Calculated properties

compound; space group; system; functional; lowest optical-branch frequency at the BZ center (negative for an imaginary mode) [cm-1]
SrIrCuZn; R3m, #160; uniaxially strained by -1% along [1-100]; hybrid DFT (HSE06); 65.82
Pt2NiAl3; R3m, #160; ε_biax = +0.5% in the (11-20) plane; DFT (PBEsol); 70.84